DFT results

With r²SCAN on HSE06 geometries, we obtain for a pair made of B incorporated on the C sublattice and antisite Si on the C sublattice in 4H-SiC (#186) (4H polytype, charge 0, spin 1/2, on the quasi-cubic site of C and the quasi-cubic site of C, about C1 symmetry, nucleus: Si with 3 C at 1.87 to 1.88 Å and 1 Si at 2.20 Å, 4.91 Å from the atom with the most spin) a spin density integrated over the atom's Voronoi cell of 0.058 electrons.
With r²SCAN on HSE06 geometries, we obtain for a pair made of P incorporated on the Ge sublattice and Sb incorporated on the Si sublattice in zinc-blende Si0.5Ge0.5 (an ordered alloy, charge +1, spin 1/2, about C3v symmetry, nucleus: Ge with 4 Si at 2.39 to 2.40 Å, 8.19 Å from the atom with the most spin, mean of 3 alike) (remark: the isotropic part lacks core polarization) a ⁷³Ge Fermi contact hyperfine interaction of -12.2 MHz and a ⁷³Ge axial hyperfine parameter b (defined by A∥ = a + 2b) of -0.57 MHz.